ordered Mg0.5Zn0.5Co2S4 [F-43m], neutral V_S center (next to 3 Co and 1 Mg), 28-atom cell, from the pure elements / r2SCAN+rVV10 / energy of formation 2.81 eV
AgPd5 [P4/mmm], neutral V_Pd center (site 2 of 3), 54-atom cell, Pd-rich / GGA-PBEsol / energy of formation 1.43 eV
PtSn2S4Se2, neutral V_Sn center (next to 3 S and 3 Se) in a sheet, 27-atom cell, from the pure elements / rev-vdW-DF2 (remark: doubtful: it includes the strain energy of another functional's geometry) / energy of formation 2.57 eV
BiSb5Te9 [P3m1], neutral Bi-on-Sb antisite (site 1 of 5), 45-atom cell, from the pure elements / PET-MAD-S 1.6+D3(BJ) (machine-learned potential) / energy of formation -0.33 eV